WC predicts that a substitutional nickel atom in Mn (space group Fm3̄m) (sublattice concentration 1/27) (remark: doubtful) has a mean density of states in a window of roughly ±0.4 eV centred on EF of 1.419 states/eV per atom. DFT-PBEsol gives bismuth on the tellurium site in 1T-PtTe₂ (sublattice concentration 1/18) a mean density of states in a window of roughly ±0.4 eV centred on EF of 0.375 states/eV per atom.